[GGA-PBE] Hf₄C₃N [Pm-3m, cubic] (remark: doubtful: it includes the strain energy of another functional's geometry): mixing enthalpy with respect to Fm-3m HfC and Fm-3m HfN = -59.09 meV/atom